crystal, symmetry, theory, photon energy hν at the 1 per micron onset of direct absorption [eV], calculated absorption edge offset above E_g [eV], photon energy hν at the 10 per micron onset of direct absorption [eV], 589 nm absorption coefficient due to k-conserving transitions [per μm], ideal PCE at 0.5 μm absorber thickness (direct transitions only) [%]
RaIn2O4, P21/m, r²SCAN shifted to the HSE06 gap, 3.99, 0.61, 4.49, 0.00, 0.1